DFT results

formula & symmetry & functional & result \\
\hline
Zr-Pd-Ga compound ZrPdGa$_{5}$ & P4/mmm, no. 123 & r²SCAN & magnitude of the Pd quadrupole coupling constant 4.16 MHz; position of the highest-frequency peak in the palladium NQR spectrum 1.25 MHz \\
NaInPaBr$_{6}$ (sodium indium protactinium bromide) & P$\bar{3}$1c, no. 163 & r2SCAN+rVV10 & magnitude of the In quadrupole coupling constant 8.07 MHz; position of the highest-frequency peak in the indium NQR spectrum 1.35 MHz; main component V$_{zz}$ of the EFG tensor at Br 8.41 ×10²¹ V/m²; EFG asymmetry (Br) 0.73; magnitude of the Br quadrupole coupling constant 62.8 MHz; position of the highest-frequency peak in the bromine NQR spectrum 34.1 MHz \\
Nb-V-Sn compound NbV$_{2}$Sn & P4/mmm, no. 123 & r²SCAN & magnitude of the V quadrupole coupling constant 6.53 MHz; position of the highest-frequency peak in the vanadium NQR spectrum 1.36 MHz; main component V$_{zz}$ of the EFG tensor at Sn 7.22 ×10²¹ V/m²; EFG asymmetry (Sn) 0.00 \\
Ni$_{7}$GaB$_{2}$ (nickel gallium boride) & I4/mmm, no. 139 & r²SCAN & magnitude of the B quadrupole coupling constant 0.170 MHz; position of the highest-frequency peak in the boron NQR spectrum 0.085 MHz \\